DFT results

α-cristobalite SiO₂(101) surface with 4.9 single silanol groups per nm², gain peak (mostly the O-H stretch of weakly hydrogen-bonded OH bonded to Si; the highest in wavenumber of 3 such) in the infrared difference spectrum (after less before, reacting groups only, field normal to the surface, 20 cm-1 line width) of the step O-H* + MoOCl4 → O-MoOCl3* + HCl, 1.6 nm² per periodic cell | r2SCAN+rVV10 (remark: not checked against measurements; the product may have lower forms) | IR intensity increase ΔI per cell, as one line of the same peak height 82 km/mol
loss of H⁺ from the neutral complex [Ge(C₂H₃O₂)(C₂H₄O₂)(OH)₃] to give [Ge(C₂H₃O₂)₂(OH)₃]⁻ in water, ligand, in any protonation state: acetate | PBE0-D3(BJ)/SMD//B3LYP-D4 with no outer waters and a literature proton hydration energy (remark: the same calculation in ωB97M-V/SMD missed its lab check; the method's mean absolute error on like measurements is 4.1 log units) | pKa (25 °C) 3.3